Simulation summary

According to HSE06 hybrid DFT, Tb-substituted polar orthorhombic Hf0.5Zr0.5O2 with Tb on 6.25% of cation sites and 1.56% of the O sites vacant to compensate it (zero external stress, random alloy modelled by one Hf15Zr15Tb2O63 SQS) (remark: not checked against measurements) has a Hill-averaged bulk modulus of 206 GPa and a G_VRH of 103 GPa. According to DFT (PBEsol), polar orthorhombic (Pca21) HfO2 with Ho on 6.25% of the cation sites and compensating vacancies on 1.56% of the O sites (stress-free, one quasi-random Hf30Ho2O63 cell) (remark: not checked against measurements) has a Hill-averaged bulk modulus of 213 GPa and a G_VRH of 104 GPa. According to DFT-LDA, polar orthorhombic (Pca21) Hf0.5Zr0.5O2 with La on 12.5% of the cation sites and Mo on 6.25% of the cation sites (stress-free, one quasi-random Hf13Zr13La4Mo2O64 cell) (remark: not checked against measurements; uncertain, as one strain is very soft) has a Hill-averaged bulk modulus of 189 GPa and a G_VRH of 80 GPa. According to r2SCAN+rVV10, La-doped ferroelectric orthorhombic HfO2 (Pca2_1, 12.5% of cation sites) with charge-compensating vacancies on 3.12% of the O sites and the dopants successively filling adjacent cation planes perpendicular to the a axis (fully relaxed Hf28La4O62 supercell) (remark: not checked against measurements) has a Hill-averaged bulk modulus of 210 GPa and a G_VRH of 95 GPa.